{"compound": "PtVO4", "space_group": "Pmc2_1", "method": "r2SCAN+U", "volume per atom [Å³/atom]": 11.3}
{"compound": "Bi2MnTiO6", "space_group": "Pc", "system": "(010) surface", "method": "r2SCAN+U", "surface energy γ [J/m2]": 0.78}
{"compound": "HgAs2O6", "space_group": "P-31m", "system": "carriers: electrons, level: amset-hse06, length: 40, thickness: 5, oxide: 1.5, gates: 1, supply: 1, off: -10", "method": "DEVSIM, from AMSET on HSE06's bands", "on-state drain current per unit width of the n-channel device [μA/μm]": 567}
{"compound": "SnSb", "space_group": "P63/mmc", "method": "r2SCAN+rVV10", "density ρ [g/cm^3]": 5.68, "formation energy with respect to competing phases [meV per atom]": 46, "cohesive energy (E_coh) [eV per atom]": 3.10, "electronic density of states at the Fermi level N(EF) [per eV per atom]": 0.10, "experiment": "SnSb (phase not stated): density 6.94 g/cm³"}
{"compound": "Mg2SnGeN4", "space_group": "Pmn21", "method": "r²SCAN", "static k value": 9.2}
{"compound": "Co7ZnB4", "space_group": "Cmmm", "method": "r2SCAN+DMFT at 600 K with a fixed double counting, paramagnetic, with an assumed rate for phonons", "DMFT resistivity at 600 K [uOhm cm]": 94}
{"compound": "Cu4Ge2HI4Cl", "space_group": "P-3m1", "method": "r²SCAN", "calculated Kane energy at the minimum direct band gap [eV]": 5.13}
{"compound": "MgAl2SiN4", "space_group": "Cmc2_1", "method": "r²SCAN", "optical dielectric constant calculated with r2SCAN": 4.16}
{"compound": "Cu2Sb-type MnAlGe", "space_group": "P4/nmm", "system": "double counting: fixed, bands: r2scan, kelvin: 600", "method": "r2SCAN+DMFT at 600 K with a fixed double counting", "sensitivity of the electrical resistivity to a factor-of-ten decrease in the assumed scattering rate [%]": 0.00, "S²σ (paramagnetic, DMFT, T = 600 K) [μW/(cm K²)]": 0.4, "κe(600 K) from paramagnetic DMFT [W m⁻¹ K⁻¹]": 4.8}
{"compound": "trirutile Ta2VO6", "method": "r2SCAN+U+rVV10", "G-modulus [GPa]": 91, "Young's modulus [GPa]": 240}
{"compound": "HfZrB4", "space_group": "P6/mmm", "system": "(10-13) surface", "method": "r²SCAN", "vacuum work function [eV]": 4.00}
{"compound": "DyRhGa5", "space_group": "P4/mmm", "method": "phonons alone in r2SCAN, at 300 K", "electron mean free path at 300 K [nm]": 10.5}